First-principles data

Task: estimate the r2SCAN result for Heusler LiNi$_2$Ge (space group Fm-3m).
Answer: Li–Ni nearest-neighbor distance 2.43 angstrom and Ni–Ge nearest-neighbor distance 2.43 angstrom

Task: estimate the r2SCAN result for the Ti-Ta-Co compound TiTa$_3$Co$_2$ (space group Fmm2).
Answer: σ$_{abs}$/V for a small spherical nanoparticle in water at λ = 400–700 nm 11 μm²/μm³ and σ$_{abs}$/V for a small spherical nanoparticle in water at λ = 700–1350 nm 3.7 μm²/μm³

Task: estimate the r2SCAN result for the Gd-Ni-Al compound GdNi$_3$Al$_9$ (space group R32).
Answer: Ni–Al nearest-neighbor distance 2.31 angstrom and Gd–Al nearest-neighbor distance 2.98 angstrom

Q: What does r2SCAN+rVV10 give for rubidium potassium gold phosphide (RbKAuP) (space group P2$_1$/m)?
A: The convex hull distance ΔE$_{hull}$ is 3 meV per atom, the cohesive energy (E$_{coh}$) is 2.84 eV per atom, the D$_{calc}$ is 5.09 g/cc and the heat of formation with spin-orbit effects included is -0.563 eV per atom.

Q: What does r2SCAN give for the Ca-Mg-Ni compound Ca$_3$Mg$_2$Ni$_7$ (space group R-3m)?
A: The σ$_{abs}$/V for a small spherical nanoparticle in water at λ = 400–700 nm is 22 μm²/μm³ and the σ$_{abs}$/V for a small spherical nanoparticle in water at λ = 700–1350 nm is 5.0 μm²/μm³.

Q: What does r2SCAN give for the La-Pd-Sn compound La$_2$PdSn$_8$ (space group P4/mmm)?
A: The average QTAIM charge of La is 1.36 e, the average QTAIM charge of Pd is -0.68 e and the average QTAIM charge of Sn is -0.25 e.

Task: estimate the r2SCAN result for the Sc-Rh-Pt compound Sc$_4$RhPt$_5$ (space group C2/m).
Answer: imaginary part of the interband dielectric function at 0.5 eV 96, imaginary part of the interband dielectric function at 0.75 eV 58, imaginary part of the interband dielectric function at 1 eV 40, imaginary part of the interband dielectric function at 1.25 eV 35, imaginary part of the interband dielectric function at 1.5 eV 25 and imaginary part of the interband dielectric function at 2 eV 19

Task: estimate the HSE06 result for K2NpPu2S6 (space group C2/m).
Answer: calculated direct band gap 1.99 eV

Q: What does r2SCAN give for ordered Hf$_{0.5}$Zr$_{0.5}$N (space group P6$_3$/mmc)?
A: The EFG V$_{zz}$ (Hf) is 2.07 ×10²¹ V/m², the EFG asymmetry parameter η at the Hf site is 0.00, the Hf quadrupolar coupling constant C$_Q$ (absolute value) is 169 MHz, the highest ν$_{NQR}$(Hf) is 36.1 MHz, the EFG V$_{zz}$ (Zr) is 1.88 ×10²¹ V/m² and the EFG asymmetry parameter η at the Zr site is 0.00.

Q: What does r2SCAN+rVV10 give for Ba2CeCdS5 (space group Cmc21)?
A: The average QTAIM charge of Ba is 1.49 e, the average QTAIM charge of Ce is 1.95 e, the average QTAIM charge of Cd is 0.86 e and the average QTAIM charge of S is -1.16 e.

Q: What does r2SCAN+rVV10 give for lithium calcium thorium chloride (Li$_2$CaThCl$_8$) (space group P-1)?
A: The electron effective mass along an axis tilted 6 degrees from [01−1] is 45 m_0.

Task: estimate the r2SCAN+U result for calcium manganese fluoride (CaMnF$_4$) (space group I4/mcm).
Answer: enthalpy of formation -3.58 eV per atom

Q: What does r2SCAN give for magnesium zirconium nitride (MgZrN$_2$) (space group R-3m)?
A: The elastic stiffness C11 is 448 GPa, the elastic stiffness C12 is 101 GPa, the elastic stiffness C13 is 66.4 GPa, the elastic stiffness C33 is 361 GPa, the elastic stiffness C44 is 99.9 GPa and the elastic stiffness C14 is -35.2 GPa.

Q: What does r2SCAN give for Ag8In2Al (space group C2/m)?
A: The enthalpy of formation is -0.02 eV per atom.

Task: estimate the r2SCAN result for the Sc-Au-Zn compound Sc$_2$Au$_6$Zn (space group P4$_2$/mnm).
Answer: calculated band gap including spin-orbit coupling 0.00 eV

Task: estimate the r2SCAN result for RbCaRu2O8 (space group P-3m1).
Answer: Ca 3d partial density of states at the Fermi level per eV per Ca atom 0.065, Ru 4d partial density of states at the Fermi level per eV per Ru atom 1.56 and O 2p partial density of states at the Fermi level per eV per O atom 0.63

Q: What does r2SCAN give for RhHf2N2 (space group I4/mmm)?
A: The wavelength at the reflectance minimum is 460 nm and the reflectance at the dip is 25 %.

Q: What does r2SCAN give for Cs2TlYbF6 (space group Fm-3m)?
A: The EFG V$_{zz}$ (F) is 1.53 ×10²¹ V/m² and the EFG asymmetry parameter η at the F site is 0.14.

Task: estimate the r2SCAN result for Nb14RhPt (space group Cmmm).
Answer: average Bader volume per Nb atom 16.9 Å3, average Bader volume per Rh atom 20.0 Å3 and average Bader volume per Pt atom 22.4 Å3

Q: What does r2SCAN+rVV10 give for Ag3ReI2Cl6 (space group C2/m)?
A: The magnetisation μ$_{0M}$ is 0.076 T and the spin polarization P at the Fermi energy is 100 %.

Task: estimate the r2SCAN+rVV10 result for C$_{18}$H$_{16}$N$_{14}$O$_2$Zn (space group P-1).
Answer: N 2p orbital occupancy per atom 3.4, occupied N 2p band center relative to the valence band maximum -4.30 eV, H 1s orbital occupancy per atom 0.6 and occupied H 1s band center relative to the valence band maximum -6.36 eV

Q: What does r2SCAN give for V2NiRu (space group P4/mmm)?
A: The Ni quadrupolar coupling constant C$_Q$ (absolute value) is 1.14 MHz, the highest ν$_{NQR}$(Ni) is 0.570 MHz, the EFG V$_{zz}$ (Ru) is 4.36 ×10²¹ V/m², the EFG asymmetry parameter η at the Ru site is 0.06, the Ru quadrupolar coupling constant C$_Q$ (absolute value) is 48.5 MHz and the highest ν$_{NQR}$(Ru) is 14.5 MHz.

Q: What does r2SCAN give for the Cd-In compound Cd$_3$In (space group Pm-3m)?
A: The imaginary part of the interband dielectric function at 3 eV is 3.5 and the imaginary part of the interband dielectric function at 5 eV is 0.70.

Task: estimate the r2SCAN result for the La-Zn-Sn compound La$_2$Zn$_2$Sn (space group Cmmm).
Answer: hyperbolic window width 0.00 eV and mean imaginary dielectric constant ε₂ due to interband transitions at wavelengths of 800 to 2500 nm 34